With r2SCAN meta-GGA, we obtain for tetragonal Fe2Ni12GaSn (I4/mmm) (remark: doubtful: it includes the strain energy of another functional's geometry) a formation energy from the elements of -0.2 eV per atom. With DFT-LDA, we obtain for Au2HgSiS3Se (Cm) a formation energy from the elements of -0.3 eV per atom.